DFT results

We ran PET-MAD-S 1.6 (machine-learned potential) on K2FrAs [No. 225] and found that its cell volume per atom is 37 A^3/atom.
We ran PET-OMat-S (machine-learned potential) on Ga3Co4Ru [No. 123] and found that its cell volume per atom is 12 A^3/atom.